First-principles data

Crystal & Symmetry & System & Theory & Remark & Result & observed \\
\hline
NaLaIn2Cl6 & R3 & - & r2SCAN+rVV10 & - & formation energy -1.91 eV atom⁻¹ & - \\
Zr₃Bi & P6₃/mmc & - & r2SCAN & - & formation energy -0.23 eV atom⁻¹ & - \\
scandium orthoniobate (ScNbO₄) & C2/c & - & SevenNet-0 (machine-learned potential) & without LO-TO splitting & top zone-centre optical mode 771 cm^-1 & - \\
Mg₂Rh & C2/c & - & PBEsol & - & theoretical VBM–CBM gap 0.00 eV & - \\
Pt₃TeS₂Se₃ & Cm & - & vdW-DF3-opt1 & - & average DOS within approximately ±0.2 eV of the Fermi level 0.179 states/eV per atom & - \\
nickel monoaluminide (NiAl) & P3m1 & - & r2SCAN & - & room-temperature resistivity 15.8 μΩ·cm & NiAl (Pm-3m): resistivity 9.3 μΩ cm (300 K) \\
AuBiF4 & I41/amd & - & SevenNet-l3i5 (machine-learned potential) & - & V/N 16.0 A^3/atom & - \\
Na₂Al₂P₂S & C2/m & - & PBEsol & doubtful & directionally averaged hole effective mass (harmonic mean) 0.460 m₀ & - \\
aluminium sulphide (Al₂S₃) & Imm2 & - & PBEsol & - & theoretical minimum vertical band gap 1.846 eV & Al2S3 (P61): band gap 4.1 eV \\
wurtzite zinc telluride & P6₃mc & +1.2% biaxial strain in the (10-10) plane & PET-MAD-S 1.6 (machine-learned potential) & - & E(ε) − E(0) 2.429 meV per atom; average in-plane stress (tensile positive) 1.102 GPa & - \\
B₄PAsSb₂ & R3m & +0.5% uniaxial strain along [11-20] & HSE06 & - & theoretical VBM–CBM gap 1.06 eV & - \\
Cd₃PbSe₄ & Pm3̄m & - & LDA & - & average DOS within approximately ±0.4 eV of the Fermi level 0.166 states/eV per atom & - \\
Ga₂Al₂As₃Sb & C2 & -3% biaxial strain in the (001) plane & rev-vdW-DF2 & - & V/N 24.2 A^3/atom & - \\
Ni₅Au & P4/mmm & - & BEEF-vdW & without LO-TO splitting & top zone-centre optical mode 256 cm^-1 & - \\
La₂YNi₂ & Cmmm & - & PBEsol & - & theoretical VBM–CBM gap 0.00 eV & - \\
BaHfP2 & R-3m & - & OFR2 & - & average DOS within approximately ±0.2 eV of the Fermi level 0.156 states/eV per atom; average electron speed at the Fermi level 5.202 10⁵ m/s & - \\
Hf₄InSnN₂ & P6̄m2 & - & LDA & - & average DOS within approximately ±0.2 eV of the Fermi level 0.353 states/eV per atom & - \\
TiSi₅C₆ & P3m1 & - & HSE06 & - & theoretical VBM–CBM gap 1.67 eV & - \\
cubic cadmium(II) telluride & - & +1.6% uniaxial strain along [110] & LDA & - & theoretical VBM–CBM gap 0.53 eV & unstrained CdTe (zinc blende, F-43m): band gap 1.5 eV \\
SrNbSbO₆ & Cm & - & PBEsol & - & formation energy -2.35 eV atom⁻¹ & - \\
Ca₃SSe₂ & Immm & - & r2SCAN & - & directionally averaged hole effective mass (harmonic mean) 0.495 m₀; G_Hill 38.12 GPa; modulus of elasticity (Hill average) 92.84 GPa; isotropic Poisson ratio (VRH) 0.218; polycrystalline longitudinal sound velocity 5.571 km/s & - \\
LaCuRhGe₂ & I4̄m2 & - & optB88-vdW & - & average DOS within approximately ±0.2 eV of the Fermi level 0.712 states/eV per atom & - \\
Sn₄TeSeS₆ & R3m & - & r2SCAN & - & average electron effective mass 0.39 m₀ & - \\
Pd₄Ag₄AlGa & Cmmm & - & PET-OMAD-S (machine-learned potential) & - & K0 138 GPa & - \\